Y4SbS3 (I4/mmm) was studied in PBEsol, where its ρ(300 K) equals 36.8 μΩ cm.